DFT results

According to DFT (r2SCAN), barium diselenite (P2₁/c) has a static permittivity of 9.4.